Simulation summary

Within r2SCAN, HfGaGe [Cmcm] is found to have a ΔHf of -0.5 eV/atom.
Ca2BiScO6 [P21/c] was studied in HSE06, where its net magnetization equals 0.0 μB/atom.
Within r2SCAN, Ag2 O4 P1 Rb1 [I-42m] is found to have a ρ of 5.50 g/cm3, a decomposition energy (negative if stable) of -6 meV atom⁻¹ and a cohesive energy (E_coh) of 4.27 eV/atom.
The (103) surface plane of Al1 K1 Sb4 [Pnma] was studied in r2SCAN (remark: perhaps lowered by a distortion), where its surface energy equals 0.5 J/m².
Within DD-r2SCANH with spin-orbit coupling, KLiZnO2 [C2/m] is found to have an offset of the lowest direct gap above the band gap computed with DD-r²SCANH of 0.00 eV.
Within Boltzmann equation in r2SCAN+rVV10, K2ZnSe2 [Ibam] is found to have a r2SCAN BTE coherent share of κ_lat at 300 K of 9.56 %, a r2SCAN Boltzmann-transport lattice thermal conductivity anisotropy (highest/lowest direction) at 300 K of 1.94, a r2SCAN BTE phonon thermal conductivity κph in the direction of poorest heat conduction at 300 K of 1.00 W/mK, a r2SCAN BTE mode-averaged phonon linewidth normalized by frequency at 300 K of 2.91 % and an average κL at 300 K (BTE, r2SCAN) of 1.40 W/mK.
Within r2SCAN, B1 Cs3 P2 [C2/c] is found to have a ρ of 3.50 g/cm3, a decomposition energy (negative if stable) of -146 meV atom⁻¹ and a cohesive energy (E_coh) of 3.08 eV/atom. Measurements on B1 Cs3 P2 (phase not stated) find a density of 3.548 g/cm³ (single crystal, calculated from X-ray cell).
Within HSE06, Cs2 Pd3 Se4 [Fmmm] is found to have a calculated bandgap energy of 1.8 eV.
Within r2SCAN, Pt3 Si4 [C2/m] is found to have an intermediate principal plasma energy normalized to the largest of 0.98, an integrated solar absorptance A_sol of an optically flat surface of 39 %, a visible light transmittance of a film 10 nm thick of 38 %, a −Re(ε)/Im(ε) at a wavelength of 633 nm of 0.27, a reflectance at 633 nm of 52 % and a difference in %R between polarizations (λ = 633 nm) of 12 points.
Within r2SCAN, Nb3C [Pmmn] is found to have a spectral width of the hyperbolic region of 0.00 eV, a C* value in CIELAB colour space of 3, a CIE L* of 80, an a* value of -1, a b* (yellowness/blueness) of 2 and a smallest principal plasma frequency ħω_p of 3.66 eV.
Al1 P1 S1 Zn1 [Pmn2_1] was studied in r2SCAN, where its ΔHf equals -0.9 eV/atom.
Within r2SCAN, the (10-11) surface plane of Na1 O13 Ti8 [R-3] is found to have a surface energy of 1.0 J/m².
Ru1 Tm6 Zn5 [Cmmm] was studied in r2SCAN, where its ΔHf equals -0.5 eV/atom.
Within r2SCAN, V3PN [Cmcm] is found to have a bulk modulus B0 of 248 GPa.
Cd1 K1 Li1 Te2 [I-4m2] was studied in DD-r2SCANH with spin-orbit coupling, where its offset of the lowest direct gap above the band gap computed with DD-r²SCANH equals 0.00 eV.
Ga2Ti7O6 [C2/m] was studied in r2SCAN, where its ρ equals 5.34 g/cm3, its decomposition energy (negative if stable) equals -12 meV atom⁻¹, its cohesive energy (E_coh) equals 6.05 eV/atom and its total density of states (TDOS) at EF equals 0.33 per eV per atom.
Within r2SCAN+rVV10, Ga1 In7 Sb8 [F-43m] is found to have a ρ of 5.66 g/cm3, a decomposition energy (negative if stable) of 7 meV atom⁻¹ and a cohesive energy (E_coh) of 2.94 eV/atom.
Within HSE06, V4O7 [P-1] (temperature: 300) (remark: without scattering by spins) is found to have a highest principal lattice thermal conductivity at 300 K from the Peierls–Boltzmann equation with the HSE06 hybrid functional of 13.84 W/mK, a mean phonon thermal conductivity κph at 300 K for isotopically pure material (Boltzmann transport, HSE06) of 12.06 W/mK, a lattice thermal conductivity along the a axis at 300 K from the Boltzmann transport equation with HSE06 of 11.60 W/mK, a lattice thermal conductivity κb at 300 K from HSE06 BTE calculations of 11.67 W/mK and a lattice part of the thermal conductivity parallel to c at 300 K (Boltzmann transport theory, HSE06 hybrid DFT) of 12.21 W/mK.
Within r2SCAN, Hg2 La1 [P6/mmm] is found to have a net magnetization of 0.1 μB/atom.
Pt1 S2 [P-3m1] was studied in HSE06+D3, where its optical dielectric constant equals 16.58, its frequency of the softest optical mode at the Brillouin-zone center equals 333 cm-1 and its highest phonon frequency at Γ with the non-analytical term correction equals 360 cm-1.
Within r2SCAN, Co3 Ta1 [R-3m] is found to have a net magnetization of 0.5 μB/atom.
Within r2SCAN, Al3 B4 Dy1 O12 [R32] (remark: 4f moments left out) is found to have a net magnetization of 0.0 μB/atom.
Within HSE06, Dy1 K3 O6 Sb2 [P-3m1] (remark: 4f levels left out) is found to have a calculated Eg^dir of 4.29 eV and a calculated band gap with SOC of 3.81 eV.
Within HSE06 with spin-orbit coupling, S1 Si2 Te1 [P2_1/m] is found to have an Eg,dir − Eg (HSE06+SOC) of 0.12 eV and a HSE06 band gap reduction due to spin-orbit coupling of 0.01 eV.